Calculated properties

crystal  space group  case  method  remark  surface energy [J/m²]
cubic cesium tetrathioarsenate (Cs<sub>3</sub>AsS<sub>4</sub>)  I-43m  (110) surface  r²SCAN  perhaps lowered by a distortion  0.52